formula & space group & system & functional & remark & result & measured \\
\hline
Sc$_2$C (discandium carbide) & P-3m1 & - & DFT (PBE) & - & density of states within about 0.2 eV of the Fermi level 0.899 states/eV per atom; mean Fermi velocity 2.100 10⁵ m/s & - \\
Sc$_2$AlGaN$_4$ & P-1 & P-1 order with 60% unlike pairs & DFT (PBEsol) & doubtful: it includes the strain energy of another functional's geometry & energy relative to the Cm order -0.804 meV/atom & - \\
zinc-blende InP & F-43m & -0.5% biaxial strain in the (001) plane & HSE06 hybrid DFT & - & calculated band gap 1.06 eV & unstrained InP (cubic (-43m), F-43m): band gap 1.35 eV \\
Cu2Ga2HfSnO8 & Imm2 & on the lattice of Cu2In2HfSnO8 & MS2 & - & density of states within about 0.4 eV of the Fermi level 0.235 states/eV per atom; spin polarisation near the Fermi level -64.61 %; largest spin moment on one atom 0.318 μB & - \\